SrMgZnGa2 (I-4m2), (100) surface, 8.7 Å film; r2SCAN+D3(BJ)-ATM; work function: 3.56 eV
NbMoSe4 (C2/m), 2D sheet, number of layers: 2; r2SCAN+D3(BJ); work function: 5.68 eV